Simulation summary

MgGa2Te4 (Fmm2)
functional: HSE12
strong optical absorption onset E<sub>onset</sub> at 10 μm⁻¹: 2.626 eV
reflectance (589 nm): 25.51 %
589 nm refractive index: 3.029
absorption index k at 589 nm: 0.180
193 nm refractive index: 2.276
absorption index k at 193 nm: 2.139

Al<sub>4</sub>AsGaP<sub>4</sub> (#160), applied [0001]–[11-20] shear of +3.6%
functional: TM
remark: doubtful: the cell isn't fully relaxed
strong optical absorption onset E<sub>onset</sub> at 10 μm⁻¹: 3.241 eV
reflectance (589 nm): 29.27 %
589 nm refractive index: 3.357
absorption index k at 589 nm: 0.008
193 nm refractive index: 1.359
absorption index k at 193 nm: 2.854

Na<sub>2</sub>S<sub>4</sub>SnZn (#121)
functional: r²SCAN
strong optical absorption onset E<sub>onset</sub> at 10 μm⁻¹: 3.495 eV
reflectance (589 nm): 16.89 %
589 nm refractive index: 2.392
absorption index k at 589 nm: 0.085
193 nm refractive index: 2.002
absorption index k at 193 nm: 1.456

Ge<sub>2</sub>O<sub>4</sub>Pt (#14)
functional: rev-vdW-DF2
strong optical absorption onset E<sub>onset</sub> at 10 μm⁻¹: 1.713 eV
reflectance (589 nm): 27.65 %
589 nm refractive index: 2.978
absorption index k at 589 nm: 0.801
193 nm refractive index: 2.021
absorption index k at 193 nm: 1.554

ordered In<sub>0.5</sub>Al<sub>0.5</sub>Cl<sub>3</sub> (#5), +1% uniaxial strain parallel to [100]
functional: EV93
strong optical absorption onset E<sub>onset</sub> at 10 μm⁻¹: 4.645 eV
reflectance (589 nm): 9.016 %
589 nm refractive index: 1.858
absorption index k at 589 nm: 0.000
193 nm refractive index: 2.281
absorption index k at 193 nm: 0.283

BaBiSe2F (P4/nmm)
functional: WC
strong optical absorption onset E<sub>onset</sub> at 10 μm⁻¹: 0.874 eV
reflectance (589 nm): 51.06 %
589 nm refractive index: 2.613
absorption index k at 589 nm: 2.881
193 nm refractive index: 1.852
absorption index k at 193 nm: 1.375

2H-Te<sub>2</sub>W (#194), +1.5% [11-20] uniaxial strain, lateral dimensions fixed
functional: rev-vdW-DF2
remark: doubtful
strong optical absorption onset E<sub>onset</sub> at 10 μm⁻¹: 1.358 eV

GeO<sub>8</sub>P<sub>2</sub>Sr (#12)
functional: DD-r2SCANH
strong optical absorption onset E<sub>onset</sub> at 10 μm⁻¹: 9.724 eV
reflectance (589 nm): 4.872 %
589 nm refractive index: 1.567
absorption index k at 589 nm: 0.000
193 nm refractive index: 1.649
absorption index k at 193 nm: 0.000

cubic KNbO<sub>3</sub>, +3% [001] uniaxial strain, lateral dimensions fixed
functional: HSE06
strong optical absorption onset E<sub>onset</sub> at 10 μm⁻¹: 3.602 eV
reflectance (589 nm): 15.42 %
589 nm refractive index: 2.293
absorption index k at 589 nm: 0.000
193 nm refractive index: 2.063
lab value: unstrained KNbO3 (Amm2): refractive index = 2.33 (at 633 nm)

GaO<sub>6</sub>Y<sub>3</sub> (#36)
functional: HLE17
strong optical absorption onset E<sub>onset</sub> at 10 μm⁻¹: 5.681 eV
reflectance (589 nm): 9.973 %
589 nm refractive index: 1.923
absorption index k at 589 nm: 0.000
193 nm refractive index: 2.548
absorption index k at 193 nm: 0.505

Al<sub>4</sub>As<sub>2</sub>NP (#115)
functional: r²SCAN
strong optical absorption onset E<sub>onset</sub> at 10 μm⁻¹: 2.887 eV
reflectance (589 nm): 27.67 %
589 nm refractive index: 3.209
absorption index k at 589 nm: 0.174
193 nm refractive index: 2.089
absorption index k at 193 nm: 2.791

BeS<sub>3</sub>TeZn<sub>3</sub> (#160)
functional: r2SCAN0
strong optical absorption onset E<sub>onset</sub> at 10 μm⁻¹: 5.029 eV
reflectance (589 nm): 16.15 %
589 nm refractive index: 2.344
absorption index k at 589 nm: 0.000
193 nm refractive index: 3.394
absorption index k at 193 nm: 1.006

BeHg<sub>3</sub>SeTe<sub>3</sub> (#38), under 2 GPa
functional: B3PW91
strong optical absorption onset E<sub>onset</sub> at 10 μm⁻¹: 2.395 eV
reflectance (589 nm): 28.51 %
589 nm refractive index: 3.246
absorption index k at 589 nm: 0.362
193 nm refractive index: 2.026
absorption index k at 193 nm: 1.952

AuAl3In2Se8 (P-4)
functional: HLE16
strong optical absorption onset E<sub>onset</sub> at 10 μm⁻¹: 3.005 eV
reflectance (589 nm): 20.16 %
589 nm refractive index: 2.620
absorption index k at 589 nm: 0.144
193 nm refractive index: 2.310
absorption index k at 193 nm: 1.494

FeGeHfRu (#216), using the TiRuFeGe cell parameters
functional: PBEsol
strong optical absorption onset E<sub>onset</sub> at 10 μm⁻¹: 0.833 eV
reflectance (589 nm): 50.39 %
589 nm refractive index: 4.624
absorption index k at 589 nm: 2.378
193 nm refractive index: 1.973
absorption index k at 193 nm: 2.557

Be<sub>2</sub>STe<sub>3</sub>Zn<sub>2</sub> (#25), under 1.5 GPa
functional: r²SCAN
strong optical absorption onset E<sub>onset</sub> at 10 μm⁻¹: 3.341 eV
reflectance (589 nm): 23.72 %
589 nm refractive index: 2.899
absorption index k at 589 nm: 0.009
193 nm refractive index: 2.121
absorption index k at 193 nm: 2.637

AsHSr (#160), +1.5% biaxial strain parallel to (0001), zero out-of-plane strain
functional: r²SCAN
strong optical absorption onset E<sub>onset</sub> at 10 μm⁻¹: 2.240 eV
reflectance (589 nm): 28.23 %
589 nm refractive index: 3.256
absorption index k at 589 nm: 0.181
193 nm refractive index: 1.762
absorption index k at 193 nm: 1.784

ZnSiP2 (Pna21), +1.5% uniaxial strain along [100]
functional: r2SCANh
strong optical absorption onset E<sub>onset</sub> at 10 μm⁻¹: 3.426 eV
reflectance (589 nm): 27.54 %
589 nm refractive index: 3.208
absorption index k at 589 nm: 0.000
193 nm refractive index: 2.214
absorption index k at 193 nm: 2.908
lab value: unstrained ZnSiP2 (I-42d): refractive index = 3.31 (at 600 nm, in the basal plane, 300 K)

MgCdZnSe3 (P63mc), at 3 GPa
functional: PBEsol
strong optical absorption onset E<sub>onset</sub> at 10 μm⁻¹: 2.847 eV
reflectance (589 nm): 23.01 %
589 nm refractive index: 2.829
absorption index k at 589 nm: 0.192
193 nm refractive index: 2.283
absorption index k at 193 nm: 2.252

BaCaAl4O8 (Pm), -2.25% biaxial strain in the (100) plane
functional: EV93
strong optical absorption onset E<sub>onset</sub> at 10 μm⁻¹: 6.000 eV
reflectance (589 nm): 8.856 %
589 nm refractive index: 1.847
absorption index k at 589 nm: 0.000
193 nm refractive index: 2.227
absorption index k at 193 nm: 0.234

Ge<sub>2</sub>O<sub>5</sub>Sc<sub>2</sub> (#164)
functional: r²SCAN
remark: doubtful: the k-mesh, or the interpolation on it, may be too coarse
strong optical absorption onset E<sub>onset</sub> at 10 μm⁻¹: 2.493 eV

AsGaIn<sub>3</sub>P<sub>3</sub> (#8)
functional: PBEsol
strong optical absorption onset E<sub>onset</sub> at 10 μm⁻¹: 1.804 eV
reflectance (589 nm): 41.27 %
589 nm refractive index: 4.301
absorption index k at 589 nm: 1.091
193 nm refractive index: 1.070
absorption index k at 193 nm: 2.494

F<sub>3</sub>La (#194), +1% uniaxial strain parallel to [0001]
functional: GW (G0W0 from PBEsol)
strong optical absorption onset E<sub>onset</sub> at 10 μm⁻¹: 11.04 eV
reflectance (589 nm): 5.053 %
589 nm refractive index: 1.580
absorption index k at 589 nm: 0.000
193 nm refractive index: 1.655
absorption index k at 193 nm: 0.000
lab value: unstrained F3La (P-3c1): refractive index = 1.592 (single crystal, at 1064 nm, 300 K)

InKS<sub>2</sub> (#56), using the AgInS<sub>2</sub> cell parameters
functional: PBEsol
remark: doubtful: a control may not isolate what it is meant to, or may not be quite as described
strong optical absorption onset E<sub>onset</sub> at 10 μm⁻¹: 3.058 eV
reflectance (589 nm): 21.81 %
589 nm refractive index: 2.752
absorption index k at 589 nm: 0.050
193 nm refractive index: 1.879
absorption index k at 193 nm: 1.820